Simulation summary

LAK gives YCuAl in P-62m, No. 189 (r2SCAN structure) a product ρλ of resistivity and mean free path (constant mean free path, along a) of 17.1 ×10⁻¹⁶ Ω m², a product ρλ of resistivity and mean free path (constant mean free path, along c) of 11.6 ×10⁻¹⁶ Ω m² and a product ρλ of resistivity and mean free path (constant mean free path, from the conductivity's mean over directions) of 14.8 ×10⁻¹⁶ Ω m².

DFT-HSE06 gives Ca5Ge3 in I4/mcm, No. 140 (r2SCAN structure) (remark: the structure isn't fully relaxed; its Fermi surface is small, so slight doping could change this greatly) a product ρλ of resistivity and mean free path (constant mean free path, along a) of 253 ×10⁻¹⁶ Ω m², a product ρλ of resistivity and mean free path (constant mean free path, along c) of 187 ×10⁻¹⁶ Ω m² and a product ρλ of resistivity and mean free path (constant mean free path, from the conductivity's mean over directions) of 226 ×10⁻¹⁶ Ω m².

DFT-HSE06 predicts that YMgCu4 in F-43m (remark: not checked against measurements) has a product ρλ of resistivity and mean free path (constant mean free path) of 13.0 ×10⁻¹⁶ Ω m².

DFT-PBEsol gives SrPdGa3 in Cmcm, No. 63 (r2SCAN structure, axes c < a < b) a product ρλ of resistivity and mean free path (constant mean free path, along a) of 19.0 ×10⁻¹⁶ Ω m², a product ρλ of resistivity and mean free path (constant mean free path, along b) of 25.6 ×10⁻¹⁶ Ω m², a product ρλ of resistivity and mean free path (constant mean free path, along c) of 18.0 ×10⁻¹⁶ Ω m² and a product ρλ of resistivity and mean free path (constant mean free path, from the conductivity's mean over directions) of 20.4 ×10⁻¹⁶ Ω m².

RPBE gives Li2AgSn in F-43m (remark: not checked against measurements) a product ρλ of resistivity and mean free path (constant mean free path) of 12.7 ×10⁻¹⁶ Ω m².

DFT-r2SCAN gives Rh5Ge3 in Pbam, No. 55 (r2SCAN structure, axes c < a < b) a product ρλ of resistivity and mean free path (constant mean free path, along a) of 18.9 ×10⁻¹⁶ Ω m², a product ρλ of resistivity and mean free path (constant mean free path, along b) of 28.9 ×10⁻¹⁶ Ω m², a product ρλ of resistivity and mean free path (constant mean free path, along c) of 15.8 ×10⁻¹⁶ Ω m² and a product ρλ of resistivity and mean free path (constant mean free path, from the conductivity's mean over directions) of 19.9 ×10⁻¹⁶ Ω m².

DFT-r2SCAN gives D024 ZrPd3 in P6_3/mmc, No. 194 (r2SCAN structure) a product ρλ of resistivity and mean free path (constant mean free path, along a) of 41.5 ×10⁻¹⁶ Ω m², a product ρλ of resistivity and mean free path (constant mean free path, along c) of 24.7 ×10⁻¹⁶ Ω m² and a product ρλ of resistivity and mean free path (constant mean free path, from the conductivity's mean over directions) of 33.8 ×10⁻¹⁶ Ω m².

DFT-r2SCAN predicts that La2B3Cl in P-6m2, No. 187 (r2SCAN structure) has a product ρλ of resistivity and mean free path (constant mean free path, along a) of 46.3 ×10⁻¹⁶ Ω m², a product ρλ of resistivity and mean free path (constant mean free path, along c) of 34.1 ×10⁻¹⁶ Ω m² and a product ρλ of resistivity and mean free path (constant mean free path, from the conductivity's mean over directions) of 41.4 ×10⁻¹⁶ Ω m².

r²SCAN (VASP) gives B2 RuAl in Pm-3m, No. 221 (remark: not checked against measurements) a product ρλ of resistivity and mean free path (constant mean free path) of 5.58 ×10⁻¹⁶ Ω m².

RPBE gives Ta3AlC2 MAX phase (remark: not checked against measurements) a product ρλ of resistivity and mean free path (constant mean free path, along a) of 68.1 ×10⁻¹⁶ Ω m², a product ρλ of resistivity and mean free path (constant mean free path, along c) of 90.1 ×10⁻¹⁶ Ω m² and a product ρλ of resistivity and mean free path (constant mean free path, averaged over directions) of 74.1 ×10⁻¹⁶ Ω m².

DFT-r2SCAN gives pyrite-type RhTe2 (r2SCAN structure) a product ρλ of resistivity and mean free path (constant mean free path) of 14.9 ×10⁻¹⁶ Ω m².

LAK gives antifluorite Rh2P (r2SCAN structure) a product ρλ of resistivity and mean free path (constant mean free path) of 9.62 ×10⁻¹⁶ Ω m².

DFT-PBEsol predicts that L12 LaTl3 in Pm-3m, No. 221 (r2SCAN structure) has a product ρλ of resistivity and mean free path (constant mean free path) of 13.2 ×10⁻¹⁶ Ω m².

r²SCAN + spin-orbit coupling gives LaIr5 in P6/mmm, No. 191 (r2SCAN structure) a product ρλ of resistivity and mean free path (constant mean free path, along a) of 14.0 ×10⁻¹⁶ Ω m², a product ρλ of resistivity and mean free path (constant mean free path, along c) of 6.83 ×10⁻¹⁶ Ω m² and a product ρλ of resistivity and mean free path (constant mean free path, from the conductivity's mean over directions) of 10.4 ×10⁻¹⁶ Ω m².

DFT-PBEsol predicts that Zr3Au2Al in Fd-3m (r2SCAN structure) has a product ρλ of resistivity and mean free path (constant mean free path) of 29.0 ×10⁻¹⁶ Ω m².

DFT-PBEsol gives La3Pd4Zn4 in Immm, No. 71 (r2SCAN structure, axes a < b < c) a product ρλ of resistivity and mean free path (constant mean free path, along a) of 13.0 ×10⁻¹⁶ Ω m², a product ρλ of resistivity and mean free path (constant mean free path, along b) of 18.9 ×10⁻¹⁶ Ω m², a product ρλ of resistivity and mean free path (constant mean free path, along c) of 24.5 ×10⁻¹⁶ Ω m² and a product ρλ of resistivity and mean free path (constant mean free path, from the conductivity's mean over directions) of 17.6 ×10⁻¹⁶ Ω m².

DFT-HSE06 predicts that LiCo6Ge6 in P6/mmm, No. 191 (r2SCAN structure) has a product ρλ of resistivity and mean free path (constant mean free path, along a) of 51.1 ×10⁻¹⁶ Ω m², a product ρλ of resistivity and mean free path (constant mean free path, along c) of 6.49 ×10⁻¹⁶ Ω m² and a product ρλ of resistivity and mean free path (constant mean free path, from the conductivity's mean over directions) of 15.5 ×10⁻¹⁶ Ω m².

DFT-HSE06 gives SrGa2 in P6/mmm, No. 191 (r2SCAN structure) a product ρλ of resistivity and mean free path (constant mean free path, along a) of 17.5 ×10⁻¹⁶ Ω m², a product ρλ of resistivity and mean free path (constant mean free path, along c) of 39.3 ×10⁻¹⁶ Ω m² and a product ρλ of resistivity and mean free path (constant mean free path, from the conductivity's mean over directions) of 21.4 ×10⁻¹⁶ Ω m².

DFT-HSE06 predicts that Bi4I in C2/m (r2SCAN structure, axes b < c < a) (remark: without dispersion, so weakly bound layers or chains may lie too far apart) has a product ρλ of resistivity and mean free path (constant mean free path, from the conductivity's mean over directions) of 65.3 ×10⁻¹⁶ Ω m².

DFT-PBEsol predicts that Pd5TlSe in P4/mmm, No. 123 (r2SCAN structure) has a product ρλ of resistivity and mean free path (constant mean free path, along a) of 18.9 ×10⁻¹⁶ Ω m², a product ρλ of resistivity and mean free path (constant mean free path, along c) of 18.8 ×10⁻¹⁶ Ω m² and a product ρλ of resistivity and mean free path (constant mean free path, from the conductivity's mean over directions) of 18.9 ×10⁻¹⁶ Ω m².

DFT-HSE06 gives SrIr2B2 in Fddd (r2SCAN structure, axes a < b < c) a product ρλ of resistivity and mean free path (constant mean free path, along a) of 51.9 ×10⁻¹⁶ Ω m², a product ρλ of resistivity and mean free path (constant mean free path, along b) of 37.9 ×10⁻¹⁶ Ω m², a product ρλ of resistivity and mean free path (constant mean free path, along c) of 98.3 ×10⁻¹⁶ Ω m² and a product ρλ of resistivity and mean free path (constant mean free path, from the conductivity's mean over directions) of 53.7 ×10⁻¹⁶ Ω m².

LAK gives LiRhIn2 in Fm-3m, No. 225 (remark: not checked against measurements) a product ρλ of resistivity and mean free path (constant mean free path) of 9.50 ×10⁻¹⁶ Ω m².

DFT-PBEsol predicts that La4B4Cl5 in C2/m, No. 12 (r2SCAN structure, axes b < c < a) has a product ρλ of resistivity and mean free path (constant mean free path, from the conductivity's mean over directions) of 105 ×10⁻¹⁶ Ω m².

DFT-PBEsol gives ScGe2 in Cmcm, No. 63 (remark: not checked against measurements) a product ρλ of resistivity and mean free path (constant mean free path, along a) of 13.3 ×10⁻¹⁶ Ω m², a product ρλ of resistivity and mean free path (constant mean free path, along b) of 16.7 ×10⁻¹⁶ Ω m², a product ρλ of resistivity and mean free path (constant mean free path, along c) of 9.52 ×10⁻¹⁶ Ω m² and a product ρλ of resistivity and mean free path (constant mean free path, averaged over directions) of 12.5 ×10⁻¹⁶ Ω m².